First-principles data

Hf2SnC MAX phase (space group P63/mmc) by r²SCAN+rVV10 -> modulus of rigidity (G) 96 GPa, Young's modulus E 238 GPa; vs experiment: Young's modulus = 237 GPa (211 MAX phase)